First-principles data

rock-salt indium phosphide, palladium atom occupying an indium lattice site, 1 in every 16 substituted | HSE06 hybrid DFT | substitution energy E_sub -0.37 eV
ordered CaHf0.5Zr0.5Sb2 (P2/m, #10), selenium atom occupying an antimony lattice site (next to 3 Ca, 1 Hf and 2 Zr), 1 in every 16 substituted | PET-OMat-S (machine-learned potential) | substitution energy E_sub -1.41 eV
AgAlO2 (Pna21), Co substituting for Al, 1 in 8 | DFT (PBEsol) | substitution energy E_sub 6.14 eV
ScInMnSe3 (Cmcm, #63), lead atom occupying an indium lattice site, 1 in every 6 substituted | HSE06 hybrid DFT (remark: not the ground state; doubtful: it includes the strain energy of another functional's geometry) | substitution energy E_sub 0.53 eV
FeCoNiB3 (Cm, #8), copper atom occupying a nickel lattice site (site 2 of 2), 1 in every 6 substituted | BEEF-vdW (remark: doubtful: it includes the strain energy of another functional's geometry) | substitution energy E_sub 1.23 eV
La2AgCu3 (Fmmm, #69), palladium atom occupying a silver lattice site, 1 in every 6 substituted | r²SCAN+rVV10 (remark: doubtful: it includes the strain energy of another functional's geometry) | substitution energy E_sub -1.14 eV
TaNbMoRh (F-43m, #216), silver atom occupying a rhodium lattice site, 1 in every 8 substituted | r2SCAN meta-GGA | substitution energy E_sub 2.09 eV
TaNb2Mo3 (P4/mmm), V substituting for Nb, 1 in 8 | GAM (remark: doubtful: it includes the strain energy of another functional's geometry) | substitution energy E_sub 0.28 eV
AuAg5In2 (Pbam, #55), copper atom occupying a silver lattice site (site 3 of 3), 1 in every 20 substituted | r2SCAN meta-GGA | substitution energy E_sub 0.33 eV
HfSe (I4_1md, #109), iodine atom occupying a selenium lattice site, 1 in every 18 substituted | DFT (PBEsol) | substitution energy E_sub 2.86 eV
Zn3Ta2O8 (C2/c, #15), sulfur atom occupying an oxygen lattice site (site 4 of 4), 1 in every 16 substituted | SevenNet-0 (machine-learned potential) | substitution energy E_sub 2.82 eV
TaV2Ga (P4/mmm, #123), lead atom occupying a gallium lattice site, 1 in every 8 substituted | optPBE-vdW (remark: doubtful: it includes the strain energy of another functional's geometry) | substitution energy E_sub 1.84 eV
SrMgPdSi2 (I-4m2, #119), platinum atom occupying a palladium lattice site, 1 in every 5 substituted | DFT-LDA (remark: doubtful: it includes the strain energy of another functional's geometry) | substitution energy E_sub -0.44 eV
Sn3GeSi2 (Cm), As substituting for Sn (site 2 of 6), 1 in 18 | PET-MAD-S 1.6 (machine-learned potential) | substitution energy E_sub 0.34 eV
Ge2BiSb3Te8 (Cm, #8), lead atom occupying an antimony lattice site (site 2 of 3), 1 in every 9 substituted | r²SCAN+rVV10 | substitution energy E_sub -0.57 eV
chalcopyrite zinc tin phosphide, silicon atom occupying a phosphorus lattice site, 1 in every 16 substituted | DFT (PBEsol) | substitution energy E_sub 1.36 eV